Computed values

HSE06 gives Mg2Zn3Se4Te [Imm2] a calculated band gap of 2.24 eV.
r²SCAN gives InAl3PSb3 [R3m] a calculated band gap of 0.91 eV.
HSE12s predicts that B3N2P [Imm2, #44] has a calculated band gap of 1.64 eV.
DD-r2SCANH predicts that AlGaSb2O8 [P2, #3] (biaxially strained by -1% in the (001) plane) has a calculated band gap of 5.02 eV.